Computed values

* Ca2 La1 Na1 S4 (P2/m, No. 10): r²SCAN quadrupole coupling size (La) 33.0 MHz, highest NQR line (La) 7.07 MHz
* K2Mg2SeS2 (C2/m): r2SCAN+rVV10 quadrupole coupling size (S) 2.77 MHz, highest NQR line (S) 1.53 MHz
* Ca1 Mn1 Sr1 Te3 (Cmcm, No. 63): r2SCAN+rVV10 quadrupole coupling size (Ca) 0.536 MHz, highest NQR line (Ca) 0.115 MHz, field gradient Vzz (Mn) 1.95 ×10²¹ V/m², field gradient's asymmetry (Mn) 0.91, quadrupole coupling size (Mn) 15.6 MHz, highest NQR line (Mn) 4.18 MHz
* Al1 As1 Se3 (C2/m, No. 12): r2SCAN+rVV10 quadrupole coupling size (As) 111 MHz, highest NQR line (As) 55.4 MHz